Calculated properties

Calculations on Ca8Mg2NiPt [Imm2, No. 44] with r2SCAN yield a net magnetization of 0.0 Bohr magnetons per atom.